formula; symmetry; theory; result
C2N2Te; Cmce; r2SCAN+D3(BJ); hole effective mass mh* harmonically averaged over directions 1.188 m_0
orthorhombic CrTi3C4; Cmmm; r²SCAN; "ρ 5.154 g/cm³; avg. NN distance rNN 2.124 Å; cell length a 6.034 Å; lattice parameter b 8.525 Å; unit-cell edge length c 3.052 Å; ⟨d⟩ from the Cr site to its 6 NNs 2.116 Å"